Calculated properties

monoclinic AgAu<sub>2</sub>Zn<sub>6</sub> [C2/m, no. 12] by DFT (r2SCAN) => Drude plasma energy ħΩ_p 7.54 eV, v<sub>F</sub>,rms 11.0 ×10⁵ m/s, ρλ 10.1 ×10⁻¹⁶ Ω m², smallest intraband plasma frequency 6.65 eV, Drude plasma energy (maximum over directions) 8.10 eV, resistivity × MFP along the best axis 9.28 ×10⁻¹⁶ Ω m²
C3H12Ag2Br2N6S3 [P2/c] by r2SCAN+rVV10 => electron effective mass m<sub>e</sub>* at 26° to [101] 0.46 m_0, electron effective mass m<sub>e</sub>* along the b direction 0.74 m_0, effective mass m<sub>n</sub>* for electrons 34° away from the a axis 1.9 m_0
Pt2TlSn [Pmmn] by DFT (r2SCAN) => volume-specific absorption cross-section σ<sub>abs</sub>/V of a small sphere in H₂O (400–700 nm) 18 μm²/μm³, volume-specific absorption cross-section σ<sub>abs</sub>/V of a small sphere in H₂O (700–1350 nm) 6.3 μm²/μm³
orthorhombic Sr<sub>3</sub>InBi<sub>3</sub> [Pnma, no. 62] by r2SCAN+rVV10 => formation energy -0.93 eV/atom
orthorhombic ordered K<sub>2</sub>ZnSn<sub>0.5</sub>Ge<sub>0.5</sub> [Amm2, no. 38], Mössbauer hyperfine parameters of 119Sn by DFT (r2SCAN) => Sn isomer shift relative to CaSnO<sub>3</sub> or SnO<sub>2</sub> 1.94 mm/s, Sn Mössbauer ΔE<sub>Q</sub> 0.18 mm/s, principal component of the electric field gradient at the tin site -2.11 ×10²¹ V/m², tin electric field gradient (EFG) asymmetry parameter 0.31
Ag3InZrTe4 [P-43m] by r2SCAN+rVV10 => electron effective mass 0.84 m_0
BaBi2Mo4O16 [C2/c] by r2SCAN shifted to the HSE06 gap+SOC => long-wavelength index of refraction 2.23, electronic dielectric constant 4.99, real refractive index (589 nm) 2.32, long-wavelength birefringence 0.039, optical birefringence at 589 nm 0.053, Abbe number (ν<sub>d</sub>) 18
rhombohedral Ba<sub>4</sub>Mn<sub>3</sub>TiO<sub>12</sub> [R-3m, no. 166] by r2SCAN+U => formation energy -2.77 eV/atom